We ran rev-vdW-DF2 on the elementary step SiCl3CH3* → SiCl2CH3* + Cl* on the Si-terminated (011) surface of MnP-type RhSi (axes b < a < c) (remark: this method missed its lab check) and found that its activation energy (E_a) relative to the adsorbed reactant state is 1.07 eV and its apparent activation energy relative to the gas-phase reactant is 0.59 eV.
We ran HSE06-D3(BJ)//r²SCAN+rVV10 on the etch step (*Si)2(*SiH)SiF + H2O(g) → (*Si)(*SiH)SiF(OH) + *SiH (H2O breaking the Si-Si back bond) on Si(100)-(2×1), with one H on each dimer atom (1.18 nm² cell) (remark: r2SCAN+rVV10 missed its lab check on barriers) and found that its E(TS) − E(adsorbed state) is 1.46 eV, its transition state energy with respect to the separated reactants is 1.16 eV, its activation energy of the reverse reaction is 1.42 eV and its overall activation barrier (maximum energy increase from any state to a subsequent one) is 1.46 eV.
When the asymmetric 45.0° tilt grain boundary about [110], (-2 2 7)/(-5 5 3) in bcc Mo is calculated with PBEsol (remark: not checked against measurements), the specific grain boundary energy is 2.2 J m-2.
When the gas-phase dissociative electron attachment e⁻ + SiOCl → SiCl⁻ + O is calculated with ωB97M-V//ωB97X-D3(BJ) (remark: not checked against measurements), the 0 K thermochemical limit for the reaction is 4.43 eV.
We ran rev-vdW-DF2 on the band of the O-H stretch of OH bonded to three In (3 modes per cell) on hydroxylated bixbyite In2O3(111), with 3.4 bridging OH per nm² (1.8 nm² cell) (remark: such values missed their lab check in r2SCAN+rVV10) and found that its harmonic band position averaged over modes with intensities as weights is 3654 cm⁻¹.
We ran LDA on polar Pca2₁ ZrO2 containing Ba on 3.12% of cation sites together with compensating O-site vacancies on 1.56% of O sites (one Zr31BaO63 quasi-random supercell as a single-domain (001) film, equibiaxial strain of -1%, Voigt axes set with 1 on the long axis and 3 on the polarization vector counted from the fluorite structure) (remark: not checked against measurements) and found that its e33 piezoelectric coefficient is -1.59 C/m2, its e31 piezoelectric coefficient is -0.85 C/m2, its e32 piezoelectric coefficient is -1.95 C/m2, its e15 piezoelectric coefficient is -0.08 C/m2 and its e24 piezoelectric coefficient is 0.75 C/m2.
When Al-terminated RuAl(100) with subsurface interstitial N (N coverage 5.6 atoms/nm² (4 per cell), most weakly bound atom at its most stable subsurface site within 2.15 Å of the surface, the rest staying adsorbed) is calculated with BEEF-vdW on rescaled rev-vdW-DF2 geometries (remark: the same calculation in rev-vdW-DF2 missed its lab check on pure metals; metastable, as a structure with another adatom moved lies lower), the relative energy (on-surface nitrogen taken as zero) is 1.54 eV.
We ran r2SCAN on an In atom (bonded to 6 O; 2.74 Å from the defect) at interstitial H (charge +1; as a hydroxyl; nearest metals Zn at 2.3 Å, In at 2.6 Å, In at 2.7 Å, In at 2.8 Å and In at 2.8 Å) in In-Zn-O in the amorphous phase (In:Zn at. ratio 2:1) (remark: such values missed their lab check, which had only other elements; a learned potential made the glass; the sign means little, as η is near 1) and found that its QCC C_Q for In-115 is -211 MHz and its EFG asymmetry parameter η is 0.94.
When the (C_N + P_Si) complex in β-silicon nitride in P63/m (charge +1, spin 1/2, on the N site with 3 Si at a mean 1.73 Å, about Cs symmetry, nucleus: N with 3 Si at 1.73 to 1.75 Å, 2.82 Å from the atom with the most spin, mean of 2 alike) is calculated with r²SCAN on HSE06 geometries, the ¹⁴N nuclear quadrupole coupling constant is -1.77 MHz and the N↑ − N↓ in the atom's Voronoi cell is 0.075 electrons.
When HCN on Si-terminated TaSi2(10-12) is calculated with optB88-vdW//rev-vdW-DF2 (remark: the same calculation in rev-vdW-DF2 missed its lab check), the E_ad (negative = bound) is -2.03 eV and the E_f [CH4(g)/NH3(g)/H2(g) reference] is 1.07 eV.
When EtSH adsorbed on amorphous InGaZnO4 with 6.9 OH per nm² (coverage 0.86 per nm², intact) is calculated with HSE06-D3//r²SCAN+rVV10 (remark: not checked against measurements; one small patch, and a learned potential made the glass; the surface is metastable, as it has a lower form), the energy of adsorption, negative when adsorption is favorable is -0.78 eV.
When SiBr2Cl2 adsorbed on Mo/Si-terminated tetragonal MoSi2(110) is calculated with optB88-vdW//rev-vdW-DF2 (remark: the same calculation in rev-vdW-DF2 missed its lab check), the E_ad (negative = bound) is -2.31 eV and the formation energy (gas-phase reference states: HCl, SiH4, HBr, H2) is -5.47 eV.
When a Zn atom (bonded to 4 O at 1.94 to 2.07 Å) in In-Zn-O in the amorphous phase (In:Zn at. ratio 1:2) (quenched structure 1, no defects) is calculated with LAK on r²SCAN geometries (remark: such values missed their lab check; a learned potential made the glass), the zinc-67 quadrupolar coupling C_Q is 20.6 MHz.
When an Al atom (bonded to 5 O at 1.81 to 1.91 Å; 2.1 Å from the defect's centre; 1.8 Å into the amorphous Al2O3 from the interface at the Ga face (0001) of GaN) at an O vacancy (charge 0; 0.8 Å into the amorphous Al2O3 from the interface at the Ga face (0001) of GaN) in a stack of Al2O3 on GaN(0001) is calculated with PBEsol ΔSCF on HSE06 geometries (remark: atoms' shifts narrowly missed their lab check; one small model of the interface; the glass has partly ordered; the frozen core made Al's shifts 12% off in test molecules), the Al 2p core-level shift relative to the same atom in the defect-free structure is 0.09 eV, the initial-state contribution to the Al 2p core-level shift relative to the same atom without the defect is 0.25 eV and the ΔE_B^final(Al 2p), screening term only, vs. the same atom without the defect is -0.16 eV.
When the Al(C2H5)Br2* → AlBr2* + C2H5* reaction on aluminum-terminated γ-TiAl(110) is calculated with optB88-vdW//rev-vdW-DF2 (remark: this method puts whole depositions too far uphill), the reaction energy for separately adsorbed reactants and products is 0.23 eV.
We ran r²SCAN+rVV10 on a free-standing (110) film of 8 cation layers cut from polar orthorhombic (Pca21) Hf0.5Zr0.5O2 (polar axis c, Hf and Zr in alternate planes, with 3 × (O added as a peroxide) on each face per 37 Å² cell) (remark: not checked against measurements) and found that its d_1,2 (cation layers numbered from the higher-E_vac surface) is 1.669 Å, its d_2,3 (cation layers numbered from the higher-E_vac surface) is 2.014 Å, its d_3,4 (cation layers numbered from the higher-E_vac surface) is 1.611 Å, its d_4,5 (cation layers numbered from the higher-E_vac surface) is 2.038 Å, its d_5,6 (cation layers numbered from the higher-E_vac surface) is 1.601 Å and its d_6,7 (cation layers numbered from the higher-E_vac surface) is 2.015 Å.
When As on C's site next to a vacancy of C in C in Fd-3m (in its lowest form at each charge) is calculated with HSE06, the (-1/0) charge transition level above the VBM is 1.34 eV, the pressure coefficient of ε(0/-1) − E_V is 0 meV/GPa and the pressure coefficient of E_C − ε(0/-1) is 6 meV/GPa.
When CNH on C/Rh(111) at an C precoverage of 4.0 atoms/nm² (slab area 1.01 × 10⁻¹⁴ cm² per cell) is calculated with RPBE//rev-vdW-DF2 (remark: the same calculation in rev-vdW-DF2 missed its lab check on clean surfaces), the E_f [CH4(g)/NH3(g)/H2(g) reference] is 2.36 eV and the coverage-induced change in adsorption energy from the clean surface (positive if weaker) is 0.27 eV.
We ran LAK on r²SCAN geometries on a Ga atom (neighbours O at 1.86, 1.87, 1.89 and 1.91 Å; nearest metal Ga at 2.85 Å; 2.8 Å from the defect) at interstitial H (charge +1; as a hydroxyl; nearest metals Ga at 2.4 Å, Zn at 2.5 Å, Ga at 2.5 Å, Ga at 2.8 Å and In at 2.9 Å) in amorphous In-Ga-Zn oxide (In:Ga:Zn = 2:2:1) (remark: such values missed their lab check; a learned potential made the glass; includes a lasting rearrangement of the glass) and found that its quadrupole interaction constant C_Q of the ⁷¹Ga nucleus is 25.8 MHz and its EFG asymmetry parameter η is 0.60.
We ran r²SCAN+rVV10 on the band of the umbrella of CH3 bonded to C (one mode per cell) at the reacting site after the step EtSH → SEt* + H* (EtSH dissociates at a bond to H) on bare Co(0001) (0.8 nm² cell) (remark: not checked against measurements; the product may have lower forms) and found that its IR intensity per cell from the dynamic dipole normal to the surface is 1.1 km/mol.
When cubic boron nitride (BN) in F-43m (under uniaxial tension along [100], all other stress components relaxed) is calculated with r2SCAN, the lateral strain in the [010] direction at 1% elongation is -0.2 %, the lateral strain in the [010] direction at 2.5% elongation is -0.4 %, the lateral strain in the [010] direction at 5% elongation is -0.7 %, the lateral strain in the [010] direction at 7.5% elongation is -0.9 %, the lateral strain in the [010] direction at 10% elongation is -1.1 % and the lateral strain in the [010] direction at 12.5% elongation is -1.2 %.
We ran rev-vdW-DF2 on CHCCH adsorbed on the Ir(111) surface and found that its Bader net charge Q_ads is -0.39 e, its adsorption-induced work function change at a coverage of one adsorbate per 1.03 nm² is -0.60 eV and its ω_max of the adsorbate (harmonic) is 3059 cm⁻¹.
When a neutral C atom on N's site in H-terminated GaN(0001)-(2×2) with N adatoms (slab model with a 1.05 nm² lateral cell) is calculated with RPBE//r²SCAN+rVV10 (remark: r2SCAN+rVV10 missed its lab check; the polar slab has an unscreened field), the segregation energy, 6th atomic layer → 2nd atomic layer (negative = favourable) is -0.85 eV and the segregation energy from the sixth to the fourth atomic layer, negative if favourable is -0.13 eV.
We ran r²SCAN+rVV10 on N substituting for S in free-standing monolayer 1T-ZrS2 (remark: depends on the cell's size; a lower bound, as the guest's own compounds aren't counted; not checked against measurements) and found that its formation energy at q = 0 under zirconium-rich conditions with N2 gas as the nitrogen source is -0.82 eV and its formation energy at q = 0 under sulfur-rich conditions with N2 gas as the nitrogen source is 1.77 eV.